According to r2SCAN with semicore states, an O atom (bonded to 1 In, 2 Ga and 1 Zn at 1.91 to 2.33 Å) in a-InGaZnO4 (defect-free, melt-quenched sample 1) (remark: such values missed their lab check; a learned potential made the glass) has a quadrupole coupling C_Q of ¹⁷O of -3.01 MHz.

According to transition-state theory on rev-vdW-DF2//r2SCAN+rVV10, the reaction O-H* + Hf(MeCp)2Me2 → O-Hf(MeCp)2Me* + CH4 (Hf(MeCp)2Me2 = dimethylbis(methylcyclopentadienyl)hafnium) at a full inhibitor layer of butanethiol (bound by BuSH + OH* → C4H9S* + H2O; 3.3 per nm²) on amorphous HfO2 with 6.7 OH per nm² (1.19 nm² cell, gas at 10 Pa) (remark: not checked against measurements; a surface atom is drawn up, over an unknown barrier; an unconfirmed saddle; one patch of a glass that a learned potential made; with estimated vibrations) has a log10 of the net rate per site in s⁻¹, ignoring competing reactions (150 °C) of -20.5, a log10 of the net rate per site in s⁻¹, ignoring competing reactions (250 °C) of -17.2 and a log10 of the net rate per site in s⁻¹, ignoring competing reactions (350 °C) of -14.9.

At the transition-state theory on rev-vdW-DF2//r2SCAN+rVV10 level, dicarbonyl(methylcyclopentadienyl)(nitrosyl)molybdenum adsorbed on a full inhibitor layer of (dimethylamino)trimethylsilane (bound by SiMe3(NMe2) + H* → SiC3H9* + C2H7N; 2.7 per nm²), less one molecule per cell, on amorphous Al2O3 with 7.2×10¹⁴ OH/cm² (supercell area of 1.11 nm²) (remark: not checked against measurements; one patch of a glass that a learned potential made; the slab has a lower form; with estimated vibrations) shows a log10 of the rate constant of molecular desorption in s⁻¹ (150 °C) of 12.2.

At the HSE06 on r2SCAN+rVV10 geometries level, a stack of α-In2Se3-type Ga2Se3 (fourfold side up), α-In2Se3-type Ga2Se3 (fourfold side up) and α-In2Se3-type Ga2Se3 (fourfold side down) (bottom to top) in AcBbA BaCcB CaAbC stacking (stacking sequence read from the bottom up, capital letters denote anions) (remark: not checked against measurements) shows a share of the conduction band minimum on layer 2 from the bottom of 48 % and a share of the conduction band minimum on layer 3 from the bottom of 50 %.

At the r2SCAN+rVV10 level, C in No. 194 (graphitic phase, sheared on the (0001) plane in the [2-1-10] direction, remaining stresses zero) shows a distance between the C-C neighbours that the load stretches most (at 10.5% shear strain) of 1.417 Å, a distance between the C-C neighbours that the load stretches most (at 10.9% shear strain) of 1.417 Å, a distance between the C-C neighbours that the load stretches most (at 11.4% shear strain) of 1.417 Å, a distance between the C-C neighbours that the load stretches most (at 12.2% shear strain) of 1.417 Å, a distance between the C-C neighbours that the load stretches most (at 14% shear strain) of 1.418 Å and a distance between the C-C neighbours that the load stretches most (at 17.5% shear strain) of 1.418 Å.

At the harmonic transition-state theory on RPBE//rev-vdW-DF2 level, the reaction Ir(Me-amd)* + H* → Ir* + HMe-amd* on Si-terminated IrSi(011) (axes b < a < c) (HMe-amd: N,N'-dimethylacetamidine, Me-amd: N,N'-dimethylacetamidinate) (remark: the saddle is only one stage's, and another may be higher; DFT didn't follow the whole path) shows a log10 of the backward rate constant in s⁻¹ (300 °C, per site at unit coverages) of 7.3.

At the rev-vdW-DF2//r2SCAN+rVV10 level, the reaction SiMe3(NMe2) → C5H14NSi* + H* (by C-H scission; SiMe3(NMe2) = (dimethylamino)trimethylsilane) on clean molybdenum (110) surface (supercell area of 1.12 nm²) (remark: r2SCAN+rVV10 missed its lab check on barriers) shows an activation barrier (from the adsorbed state) of 0.40 eV and a transition-state energy (relative to the separated reactants) of -0.70 eV.

According to CCSD(T)//PBE0-D3(BJ), the gas-phase reaction Zn(acnac)2 → Zn(acnac) + acnac (acnac: 4-methylamino-3-penten-2-onato) (remark: not checked against measurements) has a bond dissociation enthalpy at 298 K of 426.2 kJ/mol.

At the RPBE at r2SCAN's lattice level, Zn on Si's site next to interstitial F in diamond cubic Si in Fd-3m (charge +1, C1 symmetry) shows a bond length F-Si (at the defect, 64-site cell, one k-point) of 1.659 Å.

According to r2SCAN, interstitial H in amorphous In-Ga-Zn oxide (In:Ga:Zn = 2:1:2) (mean over sites) (remark: a learned potential made the glass; not checked against measurements; leaves out levels buried in the valence band, so may be too shallow; some of its traps are shallow in r2SCAN, and may ionise in a larger cell) has a filled Kohn-Sham defect level relative to the conduction band minimum (charge -1, as a hydroxyl beside two trapped electrons) of -0.16 eV.

According to ωB97X-D3(BJ), the TS for gas-phase activation of SiH2Cl2 by Ir(CH2CHCH2)(CO)3 via oxidative addition to form Ir(CH2CHCH2)(SiH2Cl)Cl(CO)3 (via the spin-singlet route) has a Si-Cl distance (breaking bond) of 2.19 Å, a Si-Cl Mayer bond order (breaking bond) of 0.89, a Ir-Si distance (forming bond) of 2.70 Å, a Ir-Si Mayer bond order (forming bond) of 0.34, a Ir-Cl distance (forming bond) of 2.50 Å and a Ir-Cl Mayer bond order (forming bond) of 0.32.

According to ωB97M-V without VV10//ωB97X-D3(BJ), gaseous ZrCl3(OiPr) (name: trichloro(isopropoxo)zirconium) (remark: not checked against measurements) has a mean static electronic polarizability of 18.6 Å³.

At the r2SCAN+rVV10 level, bulk cubic perovskite LaNiO3 (lattice relaxed to vanishing stress) (remark: not checked against measurements) shows a lattice constant a of 3.795 Å.

According to ωB97M-V//ωB97X-D3(BJ), the reaction FeCl(CO)(g) + e⁻ → FeCl⁻(g) + CO⁺(g) + e⁻ (remark: not checked against measurements) has a thermochemical threshold energy at 0 K of 14.01 eV.

According to PBE0-D3(BJ)//ωB97X-D3(BJ), gaseous SnH3(OiPr) (name: trihydrido(isopropoxo)tin) (remark: not checked against measurements) has a vertical ionization energy of 9.30 eV, an adiabatic ionization energy of 8.72 eV, an adiabatic electron affinity of 0.10 eV and an anion vertical detachment energy of 1.65 eV.

According to rev-vdW-DF2//r2SCAN+rVV10, SiMe2(NMe2)2 adsorbed on a free monolayer of h-BN (coverage 0.74 per nm², intact) (remark: not checked against measurements) has an adsorption energy (negative if bound) of -0.46 eV.

According to RPBE//r2SCAN+rVV10, the reaction N-H* + SiMe3(NMe2) → N-SiMe3* + HNMe2 (first ligand exchange) on amorphous Si3N4 with 4.3 NH2 and 4.3 NH per nm² (surface supercell of 1.16 nm²) (remark: not checked against measurements; its edge-sharing tetrahedra may be unusually reactive; one patch of a glass that a learned potential made) has a reaction energy (from the separated reactants to the separated products) of 0.05 eV, a reaction energy (from the separated reactants to the adsorbed products, before desorption) of 0.38 eV and a desorption energy of the gaseous product of -0.33 eV.

According to DD-r2SCAN, Ca on Al's site in wurtzite AlN in P63mc (net spin 1 μB at charge 0 and 0 μB at charge -1) has a mass-weighted displacement ΔQ between the charge states (0/-1) of 1.48 amu^½ Å and a largest displacement of an atom between the charge states (0/-1) of 0.14 Å.

At the harmonic transition-state theory on optB88-vdW//rev-vdW-DF2 level, the reaction NH* + O* → OH* + N* on Si-terminated ZrSi2(021) (axes c < a < b) (remark: the same calculation in rev-vdW-DF2 missed its lab check on barriers) shows a log10 of the forward rate constant in s⁻¹ (200 °C, per site at unit coverages) of 0.5, a log10 of the forward rate constant in s⁻¹ (300 °C, per site at unit coverages) of 2.7, a log10 of the forward rate constant in s⁻¹ (400 °C, per site at unit coverages) of 4.2 and a log10 of the backward rate constant in s⁻¹ (300 °C, per site at unit coverages) of 8.8.

According to HSE06 on r2SCAN+rVV10 geometries, polar orthorhombic (Pca21) ZrO2 with Sr on 3.12% of the cation sites and compensating vacancies on 1.56% of the O sites ((001) thin film, in-plane biaxial strain -3%, one Zr31SrO63 quasirandom supercell, homogeneous ferroelectric switching along the polar/spacer layer-exchange path) (remark: not checked against measurements) has a switching barrier of 50.1 meV per formula unit.

According to r2SCAN ΔSCF on r2SCAN+rVV10 geometries, a Mo atom (bonded to 2 O and 2 Cl, and to Ni of the surface) of intact adsorbed MoO2Cl2 on pristine NiAl(110) (at a coverage of 1.08/nm²) (remark: its lab check passed, but had no case like this; its calibration, in a metal, may not carry over; less sure for a transition metal in a compound) has a core-level Mo 3d5/2 binding energy (from the Fermi level, calibrated to one measured line) of 229.26 eV.

According to HSE06, a Zn atom (bonded to 5 O at 1.96 to 2.26 Å; 2.2 Å into the amorphous InGaZn4O7 from the interface) in a stack of a-HfO2/a-InGaZn4O7 stack (remark: one small model of the interface) has an intrinsic-atomic-orbital (IAO) charge of Zn (ground state) of 1.51 e.

According to PBEsol, W substituting for Al at the Σ5 (310)[001] symmetric tilt grain boundary in CsCl-type RuAl (one solute atom per 0.84 nm²) (remark: not checked against measurements) has a Rice-Wang change in the work of separation per solute atom (negative if embrittling) (solute at its most stable site on either fracture surface) of -0.21 eV.

According to ωB97M-V/SMD//B3LYP-D4, the aqueous cleavage of the Si-O bond of Si(OH)-O at a bridgehead of the cage Si(OSiH2O)3SiH (a cluster model of SiO2) by HF (3 further explicit waters, etchant at 1 mol/L, associative path) (remark: this method missed its lab check) has a Gibbs energy of the reactant complex relative to the separated reactants (25 °C) of 28.7 kJ/mol, a Gibbs energy of the first transition state relative to the separated reactants (Si-F forms and H transfer, 25 °C) of 57.1 kJ/mol, a Gibbs energy of the intermediate relative to the separated reactants (adduct, 25 °C) of 47.6 kJ/mol and a Gibbs energy of the product complex relative to the separated reactants (25 °C) of 2.0 kJ/mol.

According to RPBE//rev-vdW-DF2, the reaction BH2OC(CF3)(CHC(CF3)(O))* → hfac* + BH2* on Rh(211) (hfac: hexafluoroacetylacetonate) has an activation barrier from the adsorbed reactant of 0.93 eV and an energy of the transition state relative to the gas-phase reactant of 0.34 eV.

According to rev-vdW-DF2, Br in place of one Ni atom 3.8 Å below the Si-terminated NiSi2(111) surface (Br relaxes off the site) (remark: this method missed its lab check on pure metals) has a substitution energy (Br taken from gaseous HBr minus ½ H2, Ni returned to ferromagnetic solid Ni) of 5.85 eV.

According to harmonic transition-state theory on rev-vdW-DF2, the reaction Co(acac)2* → Co(acac)* + acac* on Si-terminated CoSi2(111) (acac: acetylacetonate) (remark: this method missed its lab check on barriers; DFT didn't follow the whole path) has a log10 of the forward rate constant in s⁻¹ (200 °C) of 8.2, a log10 of the forward rate constant in s⁻¹ (300 °C) of 9.3, a log10 of the forward rate constant in s⁻¹ (400 °C) of 10.0, a log10 of the backward rate constant in s⁻¹ (300 °C, per site at unit coverages) of -0.8 and a log10 of the reaction probability per collision from the gas (300 °C) of 0.0.

At the RPBE//r2SCAN+rVV10 level, the etch step *Pt + *O → PtO(g) (the Pt is an adatom, and takes O from the terrace) on Pt(111) with 0.9 O per nm² on its terrace (1.07 nm² cell) (remark: not checked against measurements; its electronic state is in doubt; the open-shell product is less sure) shows an overall barrier (largest rise from any state to a later one, desorption included) of 2.32 eV.

At the HSE06 level, La4Si4I3 in No. 12 (crystal structure from r²SCAN, cell edges b, c, a in order of increasing length) (remark: without dispersion, so weakly bound layers or chains may lie too far apart) shows a product ρλ of resistivity and mean free path (constant mean free path, from the conductivity's mean over directions) of 79.6 ×10⁻¹⁶ Ω m².

According to DD-PBE0, a peroxide O-O dimer (self-trapped holes, defect charge +2) in amorphous In-Zn-O (1:2 In:Zn) (on atoms within a few Å of an O site at the top of the valence band, originally bonded to Zn at 1.89 Å, Zn at 2.00 Å, In at 2.17 Å, In at 2.51 Å) (remark: a learned potential made the glass; not checked against measurements, and a related check on crystals missed; a single hole may be bound too weakly; one site in one model; includes a lasting rearrangement of the glass) has an effective correlation energy U of -0.62 eV.

According to LAK, V3B2 in No. 127 (remark: not checked against measurements) has a ballistic conductance per area (across the (001) plane) of 0.681 ×10¹⁵ S/m², a ballistic conductance per area (across the (100) plane) of 0.480 ×10¹⁵ S/m², a ballistic conductance per area (across the (110) plane) of 0.469 ×10¹⁵ S/m², a ballistic conductance per area (across the (101) plane) of 0.620 ×10¹⁵ S/m², a ballistic conductance per area (across the (111) plane) of 0.581 ×10¹⁵ S/m² and a ballistic conductance per area (mean over all planes) of 0.529 ×10¹⁵ S/m².

At the rev-vdW-DF2 level, the elementary step SiHCl* + * → SiH* + Cl* on W(110) (remark: this method missed its lab check) shows an activation barrier from the adsorbed reactant of 0.45 eV.